We ran r²SCAN on wurtzite AlN with 8.33% Ca and 8.33% Zr on the cation sublattice (Al40Ca4Zr4N48 SQS (one configuration), (0001) film strained biaxially by +1%, homogeneous +P to -P or reverse switching through the layered hexagonal structure) (remark: the same calculation in r2SCAN+rVV10 missed its lab check; real films switch at far lower fields) and found that its intrinsic coercive field from max. dE/dP along the path, forward switching is 27.7 MV/cm and its E_c,int from the path's maximum slope, backward direction is 26.5 MV/cm.
When Si/Ce co-substituted Pca2₁ ZrO2 (Si on 3.12% of cation sites, Ce on 3.12% of cation sites) (zero stress, single Zr30SiCeO64 SQS, homogeneous polarization switching via Pbcm, O ions crossing the cation planes) is calculated with r²SCAN+rVV10 (remark: this method missed its lab check; real films switch at far lower fields), the intrinsic coercive field from max. dE/dP along the path, forward switching is 14.7 MV/cm and the E_c,int from the path's maximum slope, backward direction is 16.6 MV/cm.
We ran r²SCAN on polar orthorhombic (Pca21) Hf0.5Zr0.5O2 with uncompensated vacancies on 1.56% of the O sites ((111) film at 0% biaxial strain, one quasi-random Hf16Zr16O63 cell, uniform polarization reversal with the polar and spacer layers swapping roles) (remark: the same calculation in r2SCAN+rVV10 missed its lab check; real films switch at far lower fields) and found that its intrinsic coercive field from max. dE/dP along the path, forward switching is 13.9 MV/cm and its E_c,int from the path's maximum slope, backward direction is 11.7 MV/cm.
We ran r²SCAN on Al–Gd co-doped polar o-phase HfO2 (Pca2_1) with Al on 6.25% and Gd on 6.25% of cation sites, compensated by vacancies on 3.12% of O sites (zero stress, single Hf28Al2Gd2O62 SQS, homogeneous polarization switching via Pbcm, O ions crossing the cation planes) (remark: the same calculation in r2SCAN+rVV10 missed its lab check; the polar phase is strongly distorted; real films switch at far lower fields) and found that its intrinsic coercive field from max. dE/dP along the path, forward switching is 16.4 MV/cm and its E_c,int from the path's maximum slope, backward direction is 15.1 MV/cm.
When titanium-doped Hf0.75Zr0.25O2 in the polar Pca2_1 phase, Ti on 3.12% of cation sites (zero stress, single Hf23Zr8TiO64 SQS, homogeneous polarization switching via Pbcm, O ions crossing the cation planes) is calculated with PBEsol (remark: the same calculation in r2SCAN+rVV10 missed its lab check; real films switch at far lower fields), the intrinsic coercive field from max. dE/dP along the path, forward switching is 16.3 MV/cm and the E_c,int from the path's maximum slope, backward direction is 16.3 MV/cm.
We ran r²SCAN on wurtzite AlN with Mg on 16.7% of the cation sites and Zr on 16.7% of the cation sites ((0001) film at -3% biaxial strain, one quasi-random Al32Mg8Zr8N48 cell, uniform polarization reversal through the layered hexagonal structure) (remark: the same calculation in r2SCAN+rVV10 missed its lab check; real films switch at far lower fields) and found that its intrinsic coercive field from max. dE/dP along the path, forward switching is 38.0 MV/cm and its E_c,int from the path's maximum slope, backward direction is 37.4 MV/cm.
We ran LDA on O-deficient orthorhombic Pca2_1 HfO2 with uncompensated vacancies on 1.56% of the O sites ((001) film, in-plane strain 0% (biaxial), Hf32O63 cell, uniform P → −P with polar and spacer layers swapped) (remark: the same calculation in r2SCAN+rVV10 missed its lab check; real films switch at far lower fields) and found that its intrinsic coercive field from max. dE/dP along the path, forward switching is 18.9 MV/cm and its E_c,int from the path's maximum slope, backward direction is 17.4 MV/cm.
When the polar o-phase of ZrO2 (Pca2₁) (0% biaxially strained (011) film, homogeneous polarization reversal by polar/spacer layer interchange) is calculated with PBEsol (remark: the same calculation in r2SCAN+rVV10 missed its lab check; real films switch at far lower fields), the intrinsic coercive field from max. dE/dP along the path, forward switching is 10.2 MV/cm and the E_c,int from the path's maximum slope, backward direction is 10.2 MV/cm.
When ZnO:Se (wurtzite, 2.08% of anion sites substituted) (stress-free Zn48O47Se supercell, coherent polarization reversal via the layered hexagonal structure) is calculated with r²SCAN+rVV10 (remark: this method missed its lab check; real films switch at far lower fields), the intrinsic coercive field from max. dE/dP along the path, forward switching is 18.6 MV/cm and the E_c,int from the path's maximum slope, backward direction is 18.8 MV/cm.
When polar orthorhombic (space group No. 29) Hf0.5Zr0.5O2 with Si on 6.25% of cation sites and uncompensated V_O on 1.56% of the O sublattice (stress-free cell, one SQS of composition Hf15Zr15Si2O63, uniform +P to -P reversal, polar ↔ spacer layers) is calculated with r²SCAN+rVV10 (remark: this method missed its lab check; real films switch at far lower fields), the intrinsic coercive field from max. dE/dP along the path, forward switching is 32.8 MV/cm and the E_c,int from the path's maximum slope, backward direction is 14.1 MV/cm.
When Y/Nb co-substituted Pca2₁ HfO2 (Y on 6.25% of cation sites, Nb on 6.25% of cation sites) (uniform cation-plane-crossing switching path through Pbcm (oxygen crosses), (001) film, ε_biax = -2%, one quasirandom Hf28Y2Nb2O64 cell) is calculated with r²SCAN+rVV10 (remark: this method missed its lab check; real films switch at far lower fields), the intrinsic coercive field from max. dE/dP along the path, forward switching is 20.3 MV/cm and the E_c,int from the path's maximum slope, backward direction is 20.7 MV/cm.
We ran r²SCAN on w-GaN:In with In at 16.7% of cation sites (Ga40In8N48 SQS (one configuration), (0001) film strained biaxially by +1%, homogeneous +P to -P or reverse switching through the layered hexagonal structure) (remark: the same calculation in r2SCAN+rVV10 missed its lab check; real films switch at far lower fields) and found that its intrinsic coercive field from max. dE/dP along the path, forward switching is 40.5 MV/cm and its E_c,int from the path's maximum slope, backward direction is 40.4 MV/cm.
When polar orthorhombic (Pca21) HfO2 with Sr on 3.12% of the cation sites and Ta on 6.25% of the cation sites (stress-free, one quasi-random Hf29Ta2SrO64 cell, uniform polarization reversal through the tetragonal structure) is calculated with r²SCAN (remark: the same calculation in r2SCAN+rVV10 missed its lab check; real films switch at far lower fields), the intrinsic coercive field from max. dE/dP along the path, forward switching is 15.2 MV/cm and the E_c,int from the path's maximum slope, backward direction is 14.7 MV/cm.
We ran PBEsol on Mg-substituted polar orthorhombic Hf0.75Zr0.25O2 with Mg on 3.12% of cation sites and 1.56% of the O sites vacant to compensate it (stress-free, single Hf23Zr8MgO63 special quasirandom structure, collective polarization reversal through the nonpolar tetragonal intermediate) (remark: the same calculation in r2SCAN+rVV10 missed its lab check; real films switch at far lower fields) and found that its intrinsic coercive field from max. dE/dP along the path, forward switching is 13.0 MV/cm and its E_c,int from the path's maximum slope, backward direction is 11.8 MV/cm.
When wurtzite GaN with Ca on 16.7% of the cation sites and Si on 16.7% of the cation sites ((0001) film at +2% biaxial strain, one quasi-random Ga32Ca8Si8N48 cell, uniform polarization reversal through the layered hexagonal structure) is calculated with r²SCAN+rVV10 (remark: this method missed its lab check; real films switch at far lower fields), the intrinsic coercive field from max. dE/dP along the path, forward switching is 36.6 MV/cm and the E_c,int from the path's maximum slope, backward direction is 38.0 MV/cm.
We ran PBEsol on polar o-ZrO2 co-doped with cation-site V (12.5%) and anion-site N (6.25%) (stress-free cell, one SQS of composition Zr28V4O60N4, uniform +P to -P reversal, polar ↔ spacer layers) (remark: the same calculation in r2SCAN+rVV10 missed its lab check; the polar phase is strongly distorted; a more distorted form of the stress-free polar phase is lower; real films switch at far lower fields) and found that its intrinsic coercive field from max. dE/dP along the path, forward switching is 6.6 MV/cm and its E_c,int from the path's maximum slope, backward direction is 2.2 MV/cm.
When Er-substituted polar orthorhombic Hf0.5Zr0.5O2 with Er on 6.25% of cation sites and 1.56% of the O sites vacant to compensate it (uniform cation-plane-crossing switching path through Pbcm (oxygen crosses), (001) film, ε_biax = +2%, one quasirandom Hf15Zr15Er2O63 cell) is calculated with r²SCAN (remark: the same calculation in r2SCAN+rVV10 missed its lab check; real films switch at far lower fields), the intrinsic coercive field from max. dE/dP along the path, forward switching is 17.5 MV/cm and the E_c,int from the path's maximum slope, backward direction is 16.8 MV/cm.
When Sc-substituted polar orthorhombic HfO2 with Sc on 12.5% of cation sites and 3.12% of the O sites vacant to compensate it ((111) layer under equibiaxial strain of -2%, one Hf28Sc4O62 special quasi-random cell, domain-wall-free polarization reversal through the tetragonal phase) is calculated with r²SCAN+rVV10 (remark: this method missed its lab check; includes an atom's hop to another site; the tetragonal structure is distorted; real films switch at far lower fields), the intrinsic coercive field from max. dE/dP along the path, forward switching is 25.4 MV/cm and the E_c,int from the path's maximum slope, backward direction is 21.1 MV/cm.
When Er-substituted polar orthorhombic HfO2 with Er on 6.25% of cation sites and 1.56% of the O sites vacant to compensate it (uniform cation-plane-crossing switching path through Pbcm (oxygen crosses), (001) film, ε_biax = 0%, one quasirandom Hf30Er2O63 cell) is calculated with r²SCAN (remark: the same calculation in r2SCAN+rVV10 missed its lab check; real films switch at far lower fields), the intrinsic coercive field from max. dE/dP along the path, forward switching is 19.7 MV/cm and the E_c,int from the path's maximum slope, backward direction is 19.4 MV/cm.